First-principles data

## SrCuZnP2O8 [P-1]
r2SCAN+U results
formation enthalpy: -2.43 eV per atom

## Rb6Hg3F14 [P3]
r²SCAN results
formation enthalpy: -2.18 eV per atom